When the reactant complex of the gas-phase protolysis Rh(NH2)2F4 + NH3 → Rh(NH2)3F3 + HF (quartet) is calculated with ωB97X-D3(BJ), the separation of the hydrogen and fluorine atoms between which the reaction forms a bond is 1.60 Å and the Mayer bond index of the H-F bond that the reaction creates is 0.14.

When an O atom (neighbours Ga at 1.85 Å (which has 4 O), Zn at 2.06 Å (5 O), In at 2.18 Å (5 O); 1.74 Å from the defect) at an O vacancy (charge +2; the missing O was bonded to 2 In and 2 Zn; nearest metals In at 2.0 Å, Zn at 2.5 Å, In at 2.6 Å, Zn at 3.1 Å and Zn at 3.3 Å) in amorphous InGaZnO₄ with a low mass density of 5.53 g cm⁻³ (1 eV smearing, energy calibration from the experimental ZnO peak position) is calculated with r2SCAN with a full core hole (remark: such values missed their lab check; a learned potential made the glass; includes a lasting rearrangement of the glass), the photon energy at which the O K-edge absorption cross section first reaches 0.25 Mb is 531.59 eV, the centre of gravity of the oxygen K-edge X-ray absorption spectrum over 528–548 eV is 538.27 eV, the O K-edge XANES peak energy (peak 1 of 3) is 534.2 eV, the O K-edge absorption peak energy (2nd of 3 peaks) is 540.3 eV and the O K-edge absorption peak energy (3rd of 3 peaks) is 544.0 eV.